Calculated properties

| Formula | Space group | Case | Method | Remark | Result |
|---|---|---|---|---|---|
| Ho$_{4}$MgS$_{7}$ | C2/m | - | r2SCAN+rVV10 | 4f moments left out | magnetic moment 0.00 μB/atom |
| LaPS | Pnma | (001) surface | r2SCAN meta-GGA | - | surface energy 0.52 J/m2 |
| AuScO$_{2}$ | P6$_{3}$/mmc | - | an optimally tuned hybrid (PBE-based, with a spin-orbit correction) | - | calculated excess of the least direct gap over the band gap, by the optimally tuned hybrid 0.00 eV |
| La5AuTe4 | I4/m, no. 87 | - | r2SCAN+rVV10 | without scattering by electrons; metallic, and in good metals electrons carry most of the heat; the lattice part leaves out scattering by electrons, so may be too high | lattice thermal conductivity along a at 300 K by the Boltzmann equation in r2SCAN 7.45 W/(m K); lattice thermal conductivity along b at 300 K by the Boltzmann equation in r2SCAN 7.45 W/(m K); lattice thermal conductivity along c at 300 K by the Boltzmann equation in r2SCAN 14.76 W/(m K); mean lattice thermal conductivity with one isotope of each element at 300 K by the Boltzmann equation in r2SCAN 10.04 W/(m K); lattice thermal conductivity in its best direction at 300 K by the Boltzmann equation in r2SCAN 14.76 W/(m K) |